Computed values

| compound | space group | case | functional | remark | result |
|---|---|---|---|---|---|
| Sr₃SeTe₂ | C2/m, No. 12 | - | r²SCAN | - | a 8.051 Å; b-axis length 13.96 Å; c-axis length 4.630 Å |
| Nb₃Mo₂CrN₆ | C2/m, No. 12 | - | HSE | not the ground state; doubtful | formation energy -0.62 eV atom⁻¹ |
| SnGe₃O₈ | Pmmm, No. 47 | point defect Si_Ge (site 3 of 3), 1 of 9 replaced | HSE | - | computed largest gap near E_F 3.287 eV; computed HOMO-LUMO energy gap ΔE_HL 3.287 eV |
| InGa₅AsSb₅ | P3m1, No. 156 | point defect P_Sb (site 1 of 5), 1 of 20 replaced | LDA | doubtful: it includes the strain energy of another functional's geometry | substitution energy E_sub -0.18 eV |
| La₃Rh₇Au₂ | C2/m, No. 12 | - | HISS | - | N(E) within ~0.4 eV of E_F 0.453 states/eV per atom |
| WNi₂ | Immm, No. 71 | - | HSE | doubtful: it includes the strain energy of another functional's geometry | formation energy 0.06 eV atom⁻¹ |
| HfZrS₂Se₂ | C2/m, No. 12 | 2D sheet, layer count 1 | r2SCAN+D3(BJ) | - | electron affinity 5.12 eV |
| Ag2WSe4 | - | sheet | r2SCAN+rVV10 | - | computed largest gap near E_F 1.317 eV; computed HOMO-LUMO energy gap ΔE_HL 1.317 eV |